{"formula": "UMo6S8", "sg": "R-3", "xc": "PET-OMat-S (machine-learned potential)", "ΔEf [eV atom⁻¹]": -0.82}
{"formula": "NbTaGe", "sg": "I4/mmm", "xc": "DFT-r2SCAN", "ΔEf [eV atom⁻¹]": -0.37}
{"formula": "Cu5RhPt2", "sg": "P3m1", "xc": "r2SCAN-L", "remark": "doubtful: it includes the strain energy of another functional's geometry", "ΔEf [eV atom⁻¹]": 0.01}
{"formula": "La2TaNbN4O2", "sg": "Pm", "xc": "DFT-PBEsol", "ΔEf [eV atom⁻¹]": -2.02}
{"formula": "RuFe3Al4", "sg": "P4/mmm", "xc": "DFT-HSE06", "remark": "doubtful: it relaxed to a cell whose proportions differ from the given one's by over 8%", "ΔEf [eV atom⁻¹]": -0.35}
{"formula": "CaAg2Se2", "sg": "P-3m1", "xc": "DFT-PBEsol", "ΔEf [eV atom⁻¹]": -0.83}
{"formula": "K2MnFeC6N6", "sg": "Fm-3m", "xc": "vdW-DF-cx", "remark": "doubtful: it includes the strain energy of another functional's geometry", "ΔEf [eV atom⁻¹]": -0.11}
{"formula": "Mo2Ti3Hf2N7", "sg": "R3m", "xc": "DFT-r2SCAN", "ΔEf [eV atom⁻¹]": -1.41}
{"formula": "In3GaP2Sb2", "sg": "Cm", "xc": "DFT-PBEsol", "ΔEf [eV atom⁻¹]": -0.11}
{"formula": "CaTl2Se2O8", "sg": "R-3m", "xc": "optB88-vdW", "remark": "doubtful: it includes the strain energy of another functional's geometry", "ΔEf [eV atom⁻¹]": -1.34}
{"formula": "ZrPt2S2Se4", "sg": "Cm", "xc": "rev-vdW-DF2", "ΔEf [eV atom⁻¹]": -0.74}
{"formula": "AlAsSe", "sg": "P21/m", "xc": "MACE-MPA-0+D3(BJ) (machine-learned potential)", "ΔEf [eV atom⁻¹]": -0.48}